Computed values

compound	symmetry	system	theory	remark	result
lithium interstitial close to the amorphous SiO$_{2}$/amorphous InGaZnO$_{4}$ interface	-	0.7 Å into the amorphous SiO2 from interface 2, bonded to 3 O at charge +1	hybrid DFT (HSE06)	one site in one model; shallow levels aren't counted	stable defect charge from VBM to CBM of amorphous InGaZnO$_{4}$ 1 e
OH-terminated α-cristobalite SiO$_{2}$(101) with 4.9 single Si-OH groups per nm²	-	band of the rock of CH3 bonded to N (mixed with the bend of OH bonded to Si; the higher in wavenumber of 2 such; one mode per cell) at the reacting site after the step O-HfCl3* + MeNH2 → O-HfCl2(NHMe)* + HCl (earlier: HfCl4 binds at O-H and loses Cl as HCl), 1.6 nm² cell	r²SCAN+rVV10	the product may have lower forms	participation of the named motion in the band 57 %
[Zr(OH)$_{4}$(H$_{2}$O)$_{2}$](aq) + C$_{4}$H$_{4}$O$_{4}$ ⇌ [Zr(C$_{4}$H$_{2}$O$_{4}$)(OH)$_{2}$(H$_{2}$O)$_{2}$](aq) + 2 H$_{2}$O	-	ligand, in any protonation state: maleate	LC-ωPBE-D3(BJ)/SMD//B3LYP-D4 with no outer waters	not checked against measurements, and ωB97M-V/SMD's mean absolute error on binding constants is 9.3 log units	logarithmic equilibrium constant log K at 25 °C 9.7
InGaZnO4	P2/m	Al on Zn's site next to a vacancy of Zn, with its cations ordered, net spin 1 μB at charge +2 and 0 μB at charge +1	HSE06 + one-dimensional multiphonon theory	one charge is never the lowest (negative U); other routes probably dominate; such values missed their lab check badly, and real capture can be far faster	direct multiphonon electron capture cross-section at room temperature, charge state +2 4.6e-15 cm²; direct multiphonon electron capture cross-section at 150 K, charge state +2 7.4e-15 cm²; direct multiphonon electron capture cross-section at 450 K, charge state +2 3.4e-15 cm²; direct multiphonon rate coefficient for electron capture at room temperature into the defect with initial charge q = +2 1.1e-07 cm³/s; activation energy of the electron capture cross-section near 300 K, charge state +2 -0.02 eV
MoP	P$\bar{6}$m2	freestanding (11$\bar{2}$0) thin film (t = 1.13 nm), 7 atomic layers, with 5.6 N atoms/nm² adsorbed in an ordered layer on the top face, 300 K, current along [0001], by projection on atomic spheres	DFT (r2SCAN)	magnetic here, unlike the bulk, perhaps spuriously; functionals differ widely on its moments	G$_{ads}$/G$_{total}$ (ballistic, adsorbed N) 1.5 %; fraction of the ballistic conductance carried by layer 1 from the top (Mo/P) 18.3 %; fraction of the ballistic conductance carried by layer 2 from the top (Mo/P) 11.7 %; fraction of the ballistic conductance carried by layer 3 from the top (Mo/P) 13.7 %; fraction of the ballistic conductance carried by layer 4 from the top (Mo/P) 12.4 %; fraction of the ballistic conductance carried by layer 5 from the top (Mo/P) 11.5 %
gas-phase oxidative-addition pathway from Rh(CH$_{2}$CHCH$_{2}$)(CO)$_{2}$ + H$_{2}$S to RhH(CH$_{2}$CHCH$_{2}$)(SH)(CO)$_{2}$	-	-	PBE0-D3(BJ)//ωB97X-D3(BJ)	the same calculation in ωB97M-V missed its lab check on transition metals' reaction enthalpies; a species has a lower, rearranged form; the path may end in a higher isomer of the product	Δ$_{r}$H(298 K) 12.3 kJ/mol
2×1 reconstruction of clean Si$_{0.25}$Ge$_{0.75}$(001)	-	band of the symmetric B-H stretch of BH2 bonded to Si (one mode per cell) at the reacting site after the step BH3(g) → BH2* + H* (at the two atoms of one dimer (bare Si and bare Si)), 2.5 nm² cell	r²SCAN+rVV10	the product may have lower forms	harmonic normal-mode frequency 2557 cm⁻¹; 0→1 transition wavenumber (Morse oscillator estimate) 2457 cm⁻¹; harmonic freq. (deuterated, H → D) 1850 cm⁻¹
zinc blende CdTe	F$\bar{4}$3m	$\mathrm{Ta_{Cd}}$, net spin 1 μB at charge +2 and 2 μB at charge +1	DFT (r2SCAN)	such values missed their lab check	lattice relaxation energy in charge state +2, starting from the relaxed structure of charge state +1 0.21 eV; Huang-Rhys parameter for charge state +2, from the relaxed geometry of charge state +1 15; energy of the effective phonon mode at charge +2, 1D configuration coordinate for the +2/+1 transition 13 meV; lattice relaxation energy in charge state +1, starting from the relaxed structure of charge state +2 0.22 eV; Huang-Rhys parameter for charge state +1, from the relaxed geometry of charge state +2 15; energy of the effective phonon mode at charge +1, 1D configuration coordinate for the +2/+1 transition 14 meV
MgZnO$_{2}$, Pmc2₁ phase, with 12.5% of Mg replaced by Si (2.6 × 10^21 cm^-3)	-	ordered alloy, periodic array of neutral dopants, at the undoped r2SCAN lattice, no spin-orbit coupling	TASK on r²SCAN geometries	not checked against measurements; the Fermi level is uncertain	E$_{F}$ − E$_{C}$ 2.010 eV
a free-standing (101) film of 6 cation layers cut from tetragonal (P42/nmc) ZrO2	-	indexed on a 3.6 × 3.6 × 5.2 Å cell, with 2 H2O taken up on each face, doped with 1 Sr for Zr and 1 O vacancy per 45 Å² cell, dopants in the outermost cation layer	r²SCAN+rVV10	not checked against measurements; sensitive to the arrangement of H	doping-induced change in the vacuum level difference (dopant-side surface minus opposite surface) -1.14 eV
Nb-doped Rh(111) (one substitutional dopant, site 2.2 Å below the surface)	-	-	rev-vdW-DF2	-	signed vertical distance of Nb above the clean slab's top atoms -2.07 Å; off-centre displacement of the niobium atom 0.09 Å; nearest-neighbor Nb–Rh distance 2.63 Å; AIM atomic charge q_Nb 1.44 e; largest host-lattice atomic displacement u$_{max}$ 0.05 Å
NiSi$_{2}$	Fm$\bar{3}$m	Na dissolved, rich limits set by the pure elements or spontaneous vacancies, ignoring other compounds	RPBE on r²SCAN geometries	not checked against measurements	Ni-rich equilibrium activation enthalpy of interstitial diffusion, with its most stable site as the zero of energy 4.34 eV; Si-rich equilibrium activation enthalpy of interstitial diffusion, with its most stable site as the zero of energy 3.87 eV
amorphous In-Ga oxide (In:Ga = 2:1)	-	O atom (of a hydroxyl; neighbours In at 2.15 Å (which has 5 O), In at 2.20 Å (6 O), In at 2.25 Å (6 O); H at 0.986 Å; 0.99 Å from the defect) at interstitial H (charge +1; as a hydroxyl; nearest metals In at 2.5 Å, In at 2.7 Å, Ga at 2.7 Å, In at 2.7 Å and In at 2.9 Å)	r²SCAN with half a core hole	such values missed their lab check; a learned potential made the glass	chemical shift of the O K absorption edge onset vs. the same atom with the defect absent 2.38 eV; O K-edge XAS spectral centroid relative to that of the same atom in the absence of the defect 1.58 eV
otherwise Cl-covered Si(001)-2×1	-	reaction I* + H* → HI(g) (recombinative desorption) at the two atoms of one dimer (Ge-I and Ge-H), 2.36 nm² cell	r²SCAN+rVV10	so low a frequency is only rough	lower bound on the magnitude of the TS imaginary frequency 86 cm⁻¹
amorphous In-Ga-Zn oxide (In:Ga:Zn = 2:3:1)	-	O atom (of a hydroxyl; neighbours Ga at 2.02 Å (which has 5 O), Ga at 2.06 Å (5 O), Zn at 2.06 Å (5 O); H at 0.985 Å; 0.98 Å from the defect) at interstitial H (charge +1; as a hydroxyl; nearest metals Ga at 2.6 Å, Zn at 2.6 Å, Ga at 2.6 Å, Ga at 2.9 Å and Ga at 3.3 Å), 1 eV broadening, energy scale calibrated to ZnO's measured peak	LAK with a full core hole on r²SCAN geometries	not checked against measurements; a learned potential made the glass	O K-edge absorption cross section at the 1st of 3 peaks 1.39 Mb; O K-edge XANES peak height (absolute cross section, 2nd of 3 peaks) 1.10 Mb; O K-edge absorption cross section at the 3rd of 3 peaks 0.79 Mb
In in place of one Mo atom 4.6 Å below the Mo/Si-terminated tetragonal MoSi2(110) surface	-	-	rev-vdW-DF2	-	signed vertical distance of In above the clean slab's top atoms -4.34 Å; off-centre displacement of the indium atom 0.22 Å; nearest-neighbor In–Si distance 2.71 Å; nearest-neighbor In–Mo distance 3.08 Å; AIM atomic charge q_In 0.39 e; largest host-lattice atomic displacement u$_{max}$ 0.32 Å
monoclinic HfO$_{2}$	-	$\mathrm{S_{O}}$-$\mathrm{Si_{Hf}}$ associate, charge 0, on the O site with 4 Hf at 2.14 to 2.25 Å, atom: Hf with 6 O at 2.02 to 2.24 Å and 1 S at 2.50 Å, 2.5 Å from the defect	HSE06 ΔSCF on r²SCAN geometries	such values missed their lab check, which had only other elements; the frozen core may make Hf's shifts 10 to 20% too large	Hf 4f core-level shift relative to the perfect crystal -0.43 eV
a-Al$_{2}$O$_{3}$/SnO(001)	-	Al atom (bonded to 4 O at 1.87 to 1.94 Å and 1 Sn at 2.66 Å; 1.3 Å from the defect's centre; 0.6 Å into the amorphous Al2O3 from the interface) at a regular Sn-Al bond with added H (charge +1; 0.3 Å into the SnO from the interface) in a stack	HSE06 ΔSCF on HSE06+D3(BJ) geometries	atoms' shifts narrowly missed their lab check; one small model of the interface; the passivant doesn't stay bonded at the defect; the named bond stays whole, and another breaks; the frozen core made Al's shifts 12% off in test molecules	core-level shift (CLS) of Al 2p from its mean binding energy inside the pristine (defect-free) amorphous Al$_{2}$O$_{3}$ 0.66 eV
C on Si's site near the interface of SiO2 on the polar faces of 4H-SiC (model 3)	-	1.6 Å into the 4H-SiC from interface 2, the C face, (000-1), of 4H-SiC against SiO2, at a site bonded to 4 C	hybrid DFT (HSE06)	one site in one model; a metastable level; this method missed its lab check	+2/+1 CTL referenced to the 4H-SiC VBM 0.15 eV; +2/+1 charge-transition level with respect to the 4H-SiC CBM, positive below it 2.99 eV; defect level (+2/+1) above E$_{V}$ of a-SiO$_{2}$ 2.81 eV; thermodynamic transition level (+2/+1), energy below the conduction band minimum of amorphous SiO$_{2}$ 4.67 eV; +1/0 CTL referenced to the 4H-SiC VBM 0.14 eV; +1/0 charge-transition level with respect to the 4H-SiC CBM, positive below it 2.99 eV
a-GaZnO (Ga:Zn = 1:2)	-	Ga atom (with a share of the trapped electrons; neighbours O at 1.89, 1.90 and 1.95 Å; nearest metal Zn at 2.34 Å; 1.94 Å from the defect) at an O vacancy (charge 0; the missing O was bonded to 2 Ga and 1 Zn; nearest metals Zn at 1.5 Å, Ga at 1.9 Å, Ga at 2.4 Å, Ga at 2.9 Å and Zn at 3.2 Å)	LAK on r²SCAN geometries	such values missed their lab check; a learned potential made the glass; includes a lasting rearrangement of the glass	⁷¹Ga QCC (C_Q) -30.0 MHz; EFG asymmetry parameter η 0.14
SiMe3Cl adsorbed on bare rutile GeO2(110)	-	coverage 0.93 per nm², reacted: split into SiC3H9 (on O) and Cl (on Ge), 1 Si-Cl bond opened	RPBE-D3//r²SCAN+rVV10	not checked against measurements; depends on the slab's thickness; other products may be lower	energy of reactive adsorption from the gas phase, negative for exothermic adsorption -1.47 eV
w-AlN	-	$\mathrm{C_{N}}$-$\mathrm{Y_{Al}}$ associate, charge +3, atom: Y with 4 N at 2.15 to 2.95 Å and 1 C at 2.42 Å, part of the defect	HSE06 ΔSCF on r²SCAN geometries	such values missed their lab check, which had only other elements; an unsure alignment	Y 3d BE shift referenced to the yttrium-on-aluminum defect with charge 0 2.05 eV
Pd2Al3	P-3m1	interstitial N next to a vacancy of Al, vacancy on the 1a Al site	RPBE	not checked against measurements; a lower pair with a displaced host atom isn't counted; only metastable, as the same atoms are lower as a pair	formation energy relative to the most stable N site in the extreme Pd-rich limit, where a native defect has zero formation energy 1.82 eV; formation energy relative to the most stable N site in the extreme Al-rich limit, where a native defect has zero formation energy 2.96 eV; defect formation energy relative to the lowest-energy N site, with chemical potentials halfway between their extremes 2.23 eV
cyclo[CH(SiCl$_{3}$)CHCHCHCH] on the Si/Ti-terminated C54 TiSi$_{2}$(131) surface (a < b < c setting)	-	-	detailed balance with unit sticking on rev-vdW-DF2	this method missed its lab check on binding energies; some starts fell apart, so it may be short-lived	log10(k$_{des}$/s⁻¹) at 200 °C -1.1; log10(k$_{des}$/s⁻¹) at 300 °C 2.3; log10(k$_{des}$/s⁻¹) at 400 °C 4.7